DFT results

1. CO2 [P42/mnm]: MACE-MPA-0+D3(BJ) (machine-learned potential) (remark: doubtful: it relaxed to a cell whose proportions differ from the given one's by over 8%) energy per atom referenced to the Pa-3 structure 6.00 meV per atom
2. fluorite-type SiO2 [Fm-3m]: DFT-LDA energy per atom referenced to the Pa-3 structure 731.0 meV per atom